Simulation summary

r2SCAN+rVV10 predicts that one H2 molecule in methyl-terminated OSG (SiCOH) with Me/Si ≈ 0.67 (Si27C18O45H54 cell) (static geometry at the minimum-energy site of one simulation cell, centre 2.83 Å from the closest atom of the guest-free glass, closest contact H···H = 2.81 Å) (remark: the glass is a bond-switching model) has an overall charge on the molecule by Bader partitioning of 0.00 e, a bond distance within the molecule of 0.747 angstrom, a maximum displacement d_max of any glass atom of 0.14 angstrom and an E_strain (glass) of 0.00 eV.

r2SCAN+rVV10 predicts that one HF molecule in B/P co-doped amorphous silica (3 B and 2 P per 14 Si, Si28B6P4O75 supercell) (TS geometry, bottleneck site of one supercell, within a ring formed by 6 Si, 1 B and 7 O atoms, centred 1.99 Å from the closest atom of the undistorted network, shortest contact H···O = 1.60 Å) (remark: the glass is a bond-switching model; for the intact gas, which may also react with the glass) has an overall charge on the molecule by Bader partitioning of -0.05 e, a bond distance within the molecule of 0.958 angstrom, a maximum displacement d_max of any glass atom of 0.56 angstrom and an E_strain (glass) of 0.42 eV.

r2SCAN+rVV10 predicts that one NH3 molecule in non-crystalline SiO2 (at the transition state in the bottleneck of one simulation cell, within a ring of 9 Si and 9 O, centered 2.17 Å from the nearest atom of the unperturbed glass, shortest contact H···O 2.05 Å) (remark: a learned potential made the glass) has an overall charge on the molecule by Bader partitioning of 0.05 e, a maximum intramolecular bond distance of 1.021 angstrom, a maximum displacement d_max of any glass atom of 0.53 angstrom and an E_strain (glass) of 0.82 eV.

r2SCAN+rVV10 predicts that one HF molecule in hydrogenated amorphous silicon carbide (SiC:H) with 42% H (modelled as Si40C44H60) (at one cell's lowest site, centred 2.5 Å from the nearest atom of the undisturbed glass, closest contact H to C 1.87 Å, at rest) (remark: the glass is a bond-switching model) has an overall charge on the molecule by Bader partitioning of -0.08 e, a bond distance within the molecule of 0.959 angstrom, a maximum displacement d_max of any glass atom of 0.13 angstrom and an E_strain (glass) of 0.06 eV.

r2SCAN+rVV10 gives one CO molecule in bridged organosilica glass (SiCOH) with 25% CH2 and 75% O bridges (simulated as Si32C16O48H32) (at rest in the lowest-energy site of one cell, centered 2.88 Å from the nearest atom of the pristine glass, shortest contact O–H 2.58 Å) (remark: the glass is a bond-switching model) an overall charge on the molecule by Bader partitioning of -0.01 e, a bond distance within the molecule of 1.136 angstrom, a maximum displacement d_max of any glass atom of 0.12 angstrom and an E_strain (glass) of 0.01 eV.

r2SCAN+rVV10 predicts that one triplet O2 molecule in methylated silica glass (SiCOH) with equal numbers of methyl groups and Si atoms (simulation cell Si22C22O33H66) (at rest in the lowest-energy site of one cell, centered 2.45 Å from the nearest atom of the pristine glass, shortest contact O–H 2.72 Å) (remark: the glass is a bond-switching model; the search can miss sites where the gas takes an electron or reacts) has an overall charge on the molecule by Bader partitioning of -0.03 e, a spin population on the molecule normalised to that of the free molecule of 0.99, a bond distance within the molecule of 1.224 angstrom, a maximum displacement d_max of any glass atom of 0.28 angstrom and an E_strain (glass) of 0.02 eV.

r2SCAN+rVV10 predicts that one CO2 molecule in Si30C10O55H30 model of organosilicate glass (SiCOH) with a methyl-to-silicon ratio of 1:3 (at rest in the lowest-energy site of one cell, centered 3 Å from the nearest atom of the pristine glass, shortest contact O–H 2.72 Å) (remark: the glass is a bond-switching model) has an overall charge on the molecule by Bader partitioning of -0.02 e, a maximum intramolecular bond distance of 1.169 angstrom, a maximum displacement d_max of any glass atom of 0.21 angstrom and an E_strain (glass) of 0.02 eV.

r2SCAN+rVV10 gives one H2 molecule in phosphosilicate glass with one P to eight Si (modelled as Si32P4O74) (at one cell's lowest site, centred 2.94 Å from the nearest atom of the undisturbed glass, closest contact H to O 2.60 Å, at rest) (remark: the glass is a bond-switching model) an overall charge on the molecule by Bader partitioning of 0.00 e, a bond distance within the molecule of 0.746 angstrom, a maximum displacement d_max of any glass atom of 0.04 angstrom and an E_strain (glass) of 0.00 eV.